DFT results

formula  case  method  remark  result
amorphous Si2N2O functionalized with NH2 at 1.7/nm², OH at 3.4/nm² and NH at 3.4/nm²  reaction N-H* + RuO4 → N-RuO3(OH)*, surface cell area 1.18 nm²  r2SCAN+rVV10  one patch of a glass that a learned potential made; the slab has a lower form  H–O separation at the saddle point for the bond that forms 1.13 Å; Ru–N separation at the saddle point for the bond that forms 2.25 Å; N–H separation at the saddle point for the bond that breaks 1.38 Å; lower limit on the imaginary-mode wavenumber at the TS 974 cm⁻¹
amorphous Al2O3 with 7.2 OH per nm², carrying the product of O-H* + RuO4 → O-RuO3(OH)*  reaction RuO3(OH)* + H2 → (RuO3(OH)·H2)* (with its H-H bond parted), surface cell area 1.11 nm²  r2SCAN+rVV10  one patch of a glass that a learned potential made; the slab has a lower form  H-O distance at the transition state (a bond that the reaction forms, shorter of two) 1.79 Å; H-O distance at the transition state (a bond that the reaction forms, longer of two) 1.83 Å; transition-state distance of the cleaved H-H bond 0.78 Å; lower limit on the imaginary-mode wavenumber at the TS 407 cm⁻¹; zero-point vibrational energy (ZPVE) correction to the transition-state energy vs separated reactants 0.09 eV
amorphous SiO2 surface with an OH density of 4.1 nm⁻²  reaction OctSH → C8H17S* + H* (by S-H scission, opening one of the surface's Si-O bonds; OctSH = 1-octanethiol), surface cell area 2.90 nm²  r2SCAN+rVV10  one patch of a glass that a learned potential made; the slab has a lower form  H–O separation at the saddle point for the bond that forms 1.19 Å; S–Si separation at the saddle point for the bond that forms 2.33 Å; S–H separation at the saddle point for the bond that breaks 1.63 Å; O–Si separation at the saddle point for the bond that breaks 1.86 Å; lower limit on the imaginary-mode wavenumber at the TS 891 cm⁻¹
OH-covered Cu2O(100) (5.6 bridging OH per nm²), a model for native Cu oxide  reaction Ru(EtCp)(NC4H4) → C11H12NRu* + H* (by C-H scission; Ru(EtCp)(NC4H4) = (ethylcyclopentadienyl)(pyrrolyl)ruthenium), surface cell area 1.43 nm²  r2SCAN+rVV10  -  H–O separation at the saddle point for the bond that forms 1.27 Å; C–Cu separation at the saddle point for the bond that forms 2.06 Å; C–H separation at the saddle point for the bond that breaks 1.36 Å; lower limit on the imaginary-mode wavenumber at the TS 1087 cm⁻¹